Relaxed structures from a DFT study of interstitial H in amorphous In-Y oxide (In:Y = 5:1)

They can include metastable forms and reference structures, such as a clean host or a free molecule. Learned potentials proposed many of the starting structures, and made any amorphous part.

A periodic cell (HIn50O90Y10, charge -1), relaxed in r2SCAN:
151
Lattice="12.6432 0 0 0 12.6432 0 0 0 12.6432" pbc="T T T"
Y 10.034 3.428 0.024
O 10.873 9.464 0.029
In 7.002 5.1 0.089
O 9.629 1.264 0.184
In 10.303 7.135 0.204
O 6.518 0.008 0.345
In 0.6 5.401 0.394
O 12.612 7.351 0.436
O 9.059 5.408 0.504
In 3.983 6.091 0.833
O 6.206 6.951 0.776
O 12.008 3.859 1.091
O 2.343 4.479 1.123
O 2.722 11.93 1.135
In 6.537 1.99 1.172
O 8.981 11.637 1.303
O 11.998 0.914 1.376
In 3.443 9.991 1.472
O 4.457 2.111 1.553
In 0.834 2.405 1.624
O 7.6 9.385 1.609
O 3.728 7.958 1.675
O 1.086 9.665 1.685
In 0.552 11.777 1.833
In 9.864 9.87 1.932
O 6.651 4.018 2.078
In 7.045 11.476 2.121
O 10.519 7.821 2.214
O 9.705 3.149 2.314
Y 9.976 0.817 2.47
H 0.042 5.874 2.455
In 0.257 7.863 2.54
O 5.009 11.252 2.484
O 7.634 0.977 2.614
In 6.93 7.694 2.577
In 3.745 0.371 2.73
O 11.292 11.292 2.729
O 1.637 0.806 2.888
O 4.158 5.511 2.987
In 8.261 4.299 3.372
In 5.133 3.618 3.487
O 0.941 3.316 3.573
Y 11.451 3.983 3.592
O 8.091 6.441 3.718
O 1.747 6.974 3.827
In 3.79 7.595 3.796
O 3.232 9.639 3.758
In 2.259 4.879 3.87
O 5.036 1.52 3.99
O 11.332 1.706 4.114
O 9.427 9.618 4.096
In 10.056 7.489 4.241
O 5.862 8.417 4.194
O 12.146 8.592 4.447
O 6.896 11.478 4.436
In 5.038 10.53 4.539
In 7.05 1.071 4.606
In 0.601 1.197 4.651
In 11.358 10.534 4.694
O 6.896 3.403 4.771
O 11.515 5.967 4.834
O 3.481 12.256 4.841
O 9.612 3.926 4.893
O 9.069 0.398 5.038
O 3.743 3.667 5.043
O 0.344 11.758 4.96
Y 2.102 10.596 5.414
O 4.322 6.816 5.722
In 8.481 10.968 5.747
In 0.512 7.073 5.763
O 1.757 5.282 5.917
Y 3.853 1.526 5.99
In 10.207 1.943 5.966
Y 6.881 7.286 6.003
O 9.239 6.859 6.106
O 11.814 3.48 6.203
O 1.511 1.556 6.444
O 4.245 10.093 6.442
O 6.301 1.384 6.513
In 10.364 5.066 6.492
O 1.743 8.597 6.534
O 10.439 10.482 6.585
O 7.906 9.162 6.658
In 3.956 5.013 6.776
In 7.016 3.363 6.936
O 6.215 5.266 7.138
In 1.07 3.717 7.174
In 3.744 8.118 7.283
O 9.032 3.067 7.443
In 9.825 8.369 7.471
O 1.802 11.379 7.51
O 11.864 7.75 7.584
O 3.246 3.228 7.668
O 5.806 8.09 7.737
O 10.911 0.954 7.803
O 8.056 11.711 7.811
O 4.311 0.477 7.949
In 0.553 0.421 8.144
In 3.737 11.139 8.217
In 6.51 0.375 8.378
Y 0.678 9.473 8.41
O 10.719 5.113 8.547
O 1.211 5.539 8.476
In 10.184 11.677 8.479
O 0.174 2.652 8.722
O 4.002 6.22 8.657
O 8.238 7.18 8.696
O 5.964 2.643 8.828
Y 7.154 9.522 8.813
O 3.013 9.241 8.925
O 12.208 11.319 8.906
In 10.713 2.872 8.982
In 6.123 6.447 9.101
O 9.509 9.671 9.08
O 5.545 11.101 9.302
In 3.813 1.947 9.351
In 12.26 6.385 9.493
O 1.814 0.841 9.835
In 9.119 5.782 9.982
In 2.598 5.477 10.057
O 0.355 8.282 10.19
O 7.251 0.763 10.329
In 7.323 2.928 10.334
O 9.309 3.587 10.371
O 5.919 8.178 10.407
O 7.096 5.179 10.483
O 3.051 3.463 10.559
In 0.921 2.753 10.677
O 10.064 11.907 10.758
Y 3.787 8.691 10.887
O 0.73 4.874 11.042
O 10.833 6.231 11.036
O 11.555 2.261 11.059
In 9.597 9.789 11.11
O 4.179 0.683 11.154
O 7.56 10.557 11.21
In 5.557 11.754 11.348
O 2.411 10.252 11.52
O 3.043 6.791 11.638
O 8.695 7.968 11.725
In 2.266 12.406 11.685
In 8.378 12.53 11.913
In 11.417 0.409 11.971
Y 0.425 9.364 12.095
In 6.806 8.745 12.264
O 0.278 11.684 12.261
O 7.543 3.036 12.378
O 4.966 4.576 12.446
O 4.983 9.96 12.403
O 1.767 1.862 12.483
In 3.559 3.052 12.584

A periodic cell (HIn50O90Y10, charge -1), relaxed in HSE06:
151
Lattice="12.6432 0 0 0 12.6432 0 0 0 12.6432" pbc="T T T"
Y 10.035 3.398 0.032
O 10.88 9.488 0.016
In 7.015 5.096 0.086
O 9.627 1.248 0.188
In 10.3 7.14 0.177
O 6.526 0.008 0.327
In 0.589 5.387 0.403
O 9.089 5.39 0.411
O 12.595 7.331 0.422
In 3.995 6.118 0.841
O 6.244 6.946 0.793
O 12.015 3.84 1.092
O 2.367 4.574 1.111
In 6.517 1.989 1.17
O 2.705 11.914 1.153
O 8.976 11.637 1.328
O 11.978 0.875 1.375
O 4.446 2.073 1.506
In 3.447 9.99 1.473
In 0.791 2.357 1.636
O 7.571 9.399 1.628
O 3.774 7.972 1.7
O 1.082 9.638 1.677
In 0.541 11.745 1.819
In 9.861 9.87 1.926
O 6.658 4 2.095
In 7.036 11.485 2.11
O 10.494 7.827 2.188
O 9.715 3.149 2.319
Y 9.962 0.813 2.473
H 12.635 5.886 2.454
In 0.245 7.849 2.526
O 5.004 11.267 2.487
O 7.611 0.978 2.614
In 6.939 7.703 2.591
In 3.732 0.379 2.73
O 11.302 11.269 2.738
O 1.61 0.777 2.898
O 4.157 5.506 3.013
In 8.269 4.283 3.38
O 0.956 3.324 3.542
In 5.156 3.648 3.528
Y 11.464 3.968 3.615
O 8.115 6.428 3.684
O 1.746 6.963 3.815
In 3.785 7.592 3.812
O 3.241 9.637 3.775
In 2.267 4.875 3.896
O 5.015 1.553 3.98
O 11.338 1.695 4.122
O 9.434 9.605 4.091
In 10.055 7.477 4.219
O 5.865 8.392 4.21
O 12.132 8.566 4.424
O 6.889 11.476 4.442
In 5.043 10.523 4.529
In 7.028 1.068 4.604
In 0.586 1.145 4.661
In 11.361 10.5 4.691
O 6.909 3.404 4.782
O 11.512 5.965 4.836
O 3.489 12.271 4.84
O 9.623 3.926 4.891
O 9.046 0.423 5.037
O 0.341 11.717 4.988
O 3.758 3.686 5.074
Y 2.13 10.613 5.432
O 4.286 6.819 5.744
In 0.516 7.084 5.74
In 8.476 10.97 5.744
O 1.732 5.281 5.926
Y 3.846 1.539 5.997
In 10.194 1.948 5.968
Y 6.888 7.292 6.03
O 9.246 6.873 6.097
O 11.808 3.48 6.208
O 1.497 1.549 6.437
O 4.257 10.099 6.435
O 6.292 1.393 6.51
In 10.365 5.072 6.479
O 1.737 8.608 6.532
O 10.419 10.483 6.566
O 7.9 9.168 6.666
In 3.951 5.018 6.806
In 7.01 3.362 6.944
O 6.207 5.261 7.14
In 1.057 3.719 7.185
In 3.748 8.132 7.286
O 9.021 3.072 7.434
In 9.82 8.379 7.467
O 1.83 11.39 7.526
O 11.859 7.77 7.582
O 3.231 3.226 7.68
O 5.806 8.085 7.743
O 10.895 0.966 7.804
O 8.067 11.731 7.794
O 4.313 0.491 7.95
In 0.562 0.428 8.155
In 3.769 11.149 8.205
In 6.521 0.385 8.376
Y 0.696 9.493 8.4
O 10.724 5.105 8.524
O 1.21 5.526 8.507
In 10.18 11.68 8.463
O 0.171 2.65 8.73
O 4.004 6.211 8.673
O 8.234 7.169 8.689
O 5.978 2.635 8.838
Y 7.158 9.516 8.813
O 3.038 9.261 8.918
O 12.202 11.329 8.857
In 10.717 2.871 8.968
In 6.122 6.452 9.113
O 9.501 9.677 9.079
O 5.577 11.11 9.275
In 3.803 1.935 9.364
In 12.261 6.429 9.452
O 1.79 0.852 9.861
In 9.128 5.757 9.948
In 2.595 5.469 10.076
O 0.394 8.306 10.168
O 7.286 0.773 10.312
In 7.339 2.926 10.334
O 9.326 3.581 10.362
O 5.924 8.185 10.411
O 7.11 5.176 10.472
O 3.066 3.452 10.579
In 0.916 2.75 10.691
O 10.064 11.902 10.759
O 10.81 6.367 10.944
Y 3.787 8.698 10.879
O 4.162 0.579 11.091
O 11.56 2.241 11.069
O 0.734 4.856 11.064
In 9.593 9.794 11.107
O 7.558 10.567 11.218
In 5.576 11.725 11.338
O 3.079 6.798 11.623
O 2.41 10.231 11.551
In 2.271 12.39 11.696
O 8.688 8.019 11.776
In 8.378 12.533 11.905
In 11.413 0.393 11.967
Y 0.423 9.349 12.092
In 6.799 8.748 12.278
O 0.285 11.683 12.253
O 7.527 3.03 12.378
O 4.983 9.952 12.397
O 1.773 1.888 12.511
O 4.977 4.595 12.483
In 3.528 3.122 12.627

A periodic cell (HIn50O90Y10, charge -1), relaxed in r2SCAN:
151
Lattice="12.6432 0 0 0 12.6432 0 0 0 12.6432" pbc="T T T"
Y 10.115 3.381 0.041
O 9.628 1.225 0.125
In 7.043 5.116 0.124
In 0.771 5.464 0.215
In 10.429 7.197 0.216
O 6.523 12.622 0.346
O 9.169 5.433 0.464
O 0.095 7.334 0.595
In 4.058 6.094 0.827
O 6.223 6.941 0.859
In 6.574 1.964 1.14
O 2.337 4.409 1.116
O 2.758 11.995 1.091
O 12.045 4.138 1.173
O 12.004 1.036 1.319
O 8.988 11.637 1.299
In 3.453 10.021 1.443
O 4.498 2.131 1.571
In 0.834 2.546 1.586
O 3.595 7.948 1.598
O 7.599 9.395 1.629
O 1.15 9.817 1.582
In 0.588 11.908 1.769
In 9.901 9.909 1.93
H 9.477 5.546 1.96
O 6.702 3.985 2.097
In 7.037 11.44 2.13
O 9.755 2.955 2.276
O 10.783 7.977 2.251
Y 10.008 0.757 2.462
O 4.986 11.25 2.482
O 7.635 0.973 2.637
In 0.362 8.168 2.584
In 3.733 0.376 2.729
In 7.151 7.635 2.733
O 11.364 11.339 2.7
O 1.635 0.894 2.855
O 4.154 5.488 2.969
O 9.674 5.507 2.957
In 5.129 3.572 3.448
In 8.296 3.948 3.421
O 0.866 3.375 3.568
Y 11.356 3.982 3.64
O 1.635 6.85 3.633
In 3.773 7.57 3.722
O 3.155 9.596 3.714
In 2.291 4.823 3.864
O 5.03 1.475 4.006
In 9.823 7.367 4.05
O 9.529 9.633 4.094
O 11.296 1.7 4.162
O 5.767 8.452 4.172
O 6.871 11.429 4.439
O 0.055 8.968 4.522
In 4.969 10.506 4.524
In 7.021 0.985 4.634
In 0.595 1.246 4.632
In 11.379 10.592 4.708
O 6.838 3.374 4.806
O 11.527 6.137 4.821
O 3.41 12.215 4.811
O 3.744 3.625 5.015
O 9.053 0.353 5.066
O 9.547 3.784 5.078
O 0.298 11.87 5.092
Y 1.983 10.508 5.371
O 4.304 6.82 5.699
In 0.546 7.104 5.713
In 8.48 10.951 5.75
O 1.802 5.308 5.878
Y 3.832 1.484 5.982
In 10.193 1.898 6.03
O 9.091 6.795 5.974
Y 6.736 7.349 6.015
O 11.83 3.564 6.178
O 1.52 1.6 6.428
O 4.186 10.057 6.422
O 6.29 1.369 6.532
In 10.413 5.155 6.456
O 1.763 8.53 6.612
O 10.426 10.447 6.593
In 3.978 5.001 6.742
O 7.869 9.156 6.651
In 7.03 3.347 6.966
In 1.082 3.736 7.144
O 6.209 5.261 7.135
In 3.723 8.094 7.311
In 9.765 8.335 7.401
O 1.791 11.344 7.491
O 8.954 2.838 7.623
O 11.803 7.737 7.564
O 3.261 3.245 7.661
O 10.975 0.912 7.801
O 5.779 8.107 7.786
O 8.059 11.684 7.83
O 4.308 0.467 7.947
In 0.556 0.394 8.089
In 3.735 11.124 8.188
In 6.534 0.376 8.392
O 1.217 5.573 8.404
Y 0.682 9.465 8.42
O 10.671 5.128 8.521
In 10.2 11.636 8.473
O 4.022 6.213 8.648
O 0.161 2.674 8.692
O 8.239 7.176 8.695
Y 7.154 9.53 8.846
O 5.98 2.655 8.863
O 12.222 11.295 8.936
In 10.714 2.896 8.992
O 3.035 9.242 8.959
In 6.14 6.435 9.121
O 9.504 9.626 9.061
In 3.861 1.966 9.331
O 5.544 11.113 9.306
In 12.257 6.409 9.406
O 1.83 0.838 9.788
In 2.597 5.453 9.986
In 9.142 5.84 10.042
O 0.429 8.258 10.198
O 7.275 0.774 10.338
In 7.402 2.937 10.33
O 9.376 3.65 10.435
O 3.07 3.465 10.545
O 7.13 5.189 10.513
O 5.911 8.142 10.46
In 0.952 2.716 10.624
O 10.065 11.855 10.74
O 0.703 4.843 10.924
Y 3.77 8.649 10.913
O 10.895 6.377 10.994
O 11.585 2.276 11.07
In 9.591 9.737 11.087
O 4.202 0.726 11.165
O 7.555 10.516 11.205
In 5.536 11.74 11.354
O 2.43 10.276 11.494
O 2.97 6.71 11.647
In 2.283 12.432 11.649
O 8.713 7.937 11.782
In 11.408 0.401 11.919
In 8.377 12.477 11.894
Y 0.458 9.4 12.066
O 0.289 11.718 12.226
In 6.806 8.713 12.336
O 7.598 3.063 12.392
O 4.974 9.948 12.406
O 1.769 1.881 12.462
O 5.005 4.55 12.468
In 3.6 3.014 12.559
O 10.909 9.448 12.636

A periodic cell (HIn50O90Y10, charge -1), relaxed in HSE06:
151
Lattice="12.6432 0 0 0 12.6432 0 0 0 12.6432" pbc="T T T"
Y 10.101 3.361 0.039
O 9.633 1.214 0.124
In 7.049 5.119 0.127
In 0.727 5.434 0.237
In 10.413 7.202 0.197
O 6.534 12.629 0.324
O 9.179 5.422 0.447
O 0.081 7.311 0.597
In 4.051 6.117 0.832
O 6.249 6.943 0.866
In 6.555 1.963 1.142
O 2.356 4.496 1.099
O 2.74 11.981 1.108
O 12.039 4.088 1.165
O 11.997 0.993 1.323
O 8.988 11.634 1.314
In 3.456 10.021 1.445
O 4.488 2.114 1.54
In 0.801 2.5 1.6
O 3.631 7.96 1.621
O 7.57 9.418 1.632
O 1.145 9.792 1.581
In 0.581 11.878 1.765
In 9.904 9.909 1.93
H 9.492 5.529 1.959
O 6.705 3.971 2.114
In 7.03 11.455 2.115
O 10.767 7.973 2.237
O 9.766 2.931 2.277
Y 10.006 0.745 2.459
O 4.983 11.265 2.482
O 7.613 0.971 2.635
In 0.347 8.153 2.579
In 3.723 0.381 2.733
In 7.155 7.663 2.733
O 11.369 11.322 2.707
O 1.616 0.872 2.868
O 9.679 5.48 2.949
O 4.148 5.484 2.989
In 8.311 3.917 3.413
O 0.877 3.389 3.538
In 5.145 3.595 3.48
O 1.636 6.851 3.631
Y 11.363 3.966 3.654
In 3.773 7.57 3.734
O 3.167 9.596 3.726
In 2.291 4.829 3.891
O 5.011 1.501 4.001
In 9.796 7.35 4.032
O 9.537 9.63 4.087
O 11.306 1.691 4.171
O 5.768 8.435 4.181
O 6.864 11.43 4.444
O 0.055 8.951 4.508
In 4.974 10.5 4.514
In 7 0.982 4.632
In 0.585 1.202 4.644
In 11.384 10.562 4.707
O 6.859 3.368 4.807
O 11.521 6.144 4.82
O 3.418 12.224 4.814
O 3.757 3.645 5.038
O 9.028 0.373 5.071
O 9.563 3.784 5.065
O 0.301 11.834 5.091
Y 2.003 10.514 5.38
O 4.288 6.821 5.716
In 0.544 7.116 5.698
In 8.475 10.955 5.745
O 1.782 5.313 5.892
Y 3.823 1.495 5.988
In 10.182 1.901 6.026
O 9.101 6.804 5.977
Y 6.743 7.351 6.029
O 11.831 3.572 6.182
O 1.506 1.596 6.425
In 10.415 5.157 6.443
O 4.194 10.058 6.412
O 6.284 1.375 6.532
O 1.759 8.534 6.616
O 10.408 10.454 6.576
O 7.87 9.159 6.655
In 3.979 5.005 6.765
In 7.025 3.343 6.968
O 6.207 5.251 7.136
In 1.071 3.743 7.158
In 3.727 8.102 7.31
In 9.762 8.343 7.403
O 1.809 11.353 7.498
O 8.956 2.862 7.599
O 11.796 7.755 7.571
O 3.248 3.245 7.669
O 10.965 0.925 7.798
O 5.783 8.104 7.787
O 8.066 11.699 7.816
O 4.304 0.478 7.945
In 0.561 0.398 8.101
In 3.757 11.13 8.168
In 6.54 0.381 8.388
O 1.215 5.564 8.443
Y 0.698 9.479 8.418
O 10.677 5.126 8.503
In 10.197 11.637 8.456
O 0.155 2.681 8.703
O 4.029 6.205 8.653
O 8.243 7.167 8.695
Y 7.159 9.53 8.84
O 5.985 2.647 8.872
O 3.053 9.259 8.948
O 12.216 11.301 8.888
In 10.714 2.893 8.974
In 6.144 6.444 9.128
O 9.495 9.635 9.062
In 3.852 1.956 9.341
O 5.566 11.118 9.279
In 12.255 6.437 9.394
O 1.801 0.85 9.813
In 2.607 5.454 10.005
In 9.152 5.804 10
O 0.423 8.281 10.187
O 7.302 0.782 10.32
In 7.399 2.935 10.335
O 9.376 3.63 10.418
O 7.143 5.191 10.506
O 5.928 8.157 10.456
In 0.947 2.722 10.636
O 3.084 3.457 10.56
O 10.071 11.856 10.741
Y 3.786 8.671 10.898
O 0.724 4.839 10.951
O 10.871 6.411 10.957
O 4.185 0.633 11.108
O 11.588 2.266 11.082
In 9.592 9.749 11.085
O 7.557 10.53 11.207
In 5.556 11.719 11.34
O 2.426 10.26 11.512
O 3.035 6.739 11.613
In 2.285 12.419 11.657
O 8.714 7.983 11.818
In 11.41 0.394 11.916
In 8.381 12.485 11.883
Y 0.46 9.389 12.07
O 0.293 11.715 12.221
In 6.805 8.718 12.34
O 7.578 3.061 12.394
O 4.977 9.95 12.398
O 1.775 1.912 12.486
O 5.011 4.574 12.499
In 3.569 3.085 12.598
O 10.915 9.453 12.627
